{"formula": "hafnon (HfSiO₄)", "case": "copper incorporated on the hafnium sublattice (Cu(Hf)), charge 0, spin 3/2, about Cs symmetry, nucleus: Cu with 6 O at 1.98 to 2.18 Å, part of the defect and with the most spin", "xc": "PBEsol on HSE06 geometries", "remark": "transition-metal guests' couplings missed their lab check; a lower, rearranged state exists; the ground state is unsure; much of the isotropic part may be the PAW potential's error; the orbital term is left out, and may be large", "⁶³Cu isotropic hyperfine constant [MHz]": -111}
{"formula": "α-Al₂O₃", "case": "lanthanum–copper defect pair (La(Al)–Cuᵢ), charge +3, spin 1, about C1 symmetry, nucleus: Cu with 6 O at 1.87 to 1.93 Å and 1 Al at 2.27 Å, part of the defect and with the most spin", "xc": "PBEsol on HSE06 geometries", "remark": "transition-metal guests' couplings missed their lab check; much of the isotropic part may be the PAW potential's error; the orbital term is left out, and may be large", "⁶³Cu isotropic hyperfine constant [MHz]": -170}